First-principles data

r²SCAN gives AuAgZn2 in Fm-3m (on the lattice of AuCuZn2) a density of states within about 0.2 eV of the Fermi level of 0.219 states/eV per atom and a mean Fermi velocity of 15.12 10⁵ m/s.
LDA gives AsOsTi in P31m, no. 157 (in the TiOsP lattice) a density of states within about 0.2 eV of the Fermi level of 0.690 states/eV per atom.